Calculated properties

As on C's site next to a vacancy of C in C (Fd-3m) (charge 0, spin 1/2, about C2h symmetry, nucleus: C with 3 C at 1.51 to 1.55 Å and 1 As at 1.99 Å, 2.74 Å from the atom with the most spin, mean of 2 alike) was studied in r2SCAN on HSE06 geometries (remark: in a test radical the isotropic part was over 25% off the all-electron value), where its isotropic HFCC for ¹³C equals -15.8 MHz and its ¹³C anisotropic hyperfine parameter b (A∥ = a + 2b) equals -2.08 MHz.
Within PBEsol on HSE06 geometries, the Si vacancy neighboring a Ti substitutional on Si in 4H-silicon carbide (P6_3mc) (4H polytype, charge -2, spin 1, on the hexagonal site of Si and the quasi-cubic site of Si, about Cs symmetry, nucleus: C with 3 Si at 1.83 Å, with the most spin, mean of 2 alike) is found to have an isotropic HFCC for ¹³C of 49.0 MHz, a ¹³C anisotropic hyperfine parameter b (A∥ = a + 2b) of 20.6 MHz and a spin-up minus spin-down electron count in the atom's Voronoi cell of 0.482 electrons.
Within DD-PBE0 on HSE06 geometries, C in an interstitial position in diamond cubic silicon (charge +1, spin 1/2, about C2v symmetry, nucleus: C with 3 Si at 1.77 to 1.85 Å, part of the defect and with the most spin) is found to have an isotropic HFCC for ¹³C of 42.4 MHz, a ¹³C anisotropic hyperfine parameter b (A∥ = a + 2b) of 42.3 MHz and a spin-up minus spin-down electron count in the atom's Voronoi cell of 0.470 electrons.
Within PBEsol on HSE06 geometries, C on O's site next to Ge on Si's site in alpha-quartz SiO2 (P3221) (charge -1, spin 1/2, about C1 symmetry, nucleus: C with 1 Si at 1.76 Å and 1 Ge at 1.82 Å, part of the defect and with the most spin) is found to have an isotropic HFCC for ¹³C of 51.0 MHz, a ¹³C anisotropic hyperfine parameter b (A∥ = a + 2b) of 63.5 MHz and a spin-up minus spin-down electron count in the atom's Voronoi cell of 0.792 electrons.